According to r²SCAN, CsRbHfBr4I2 (Cm) has a Rb–neighbour distance averaged over the 12 closest atoms of 3.968 Å and a Cs–neighbour distance averaged over the 12 closest atoms of 3.968 Å.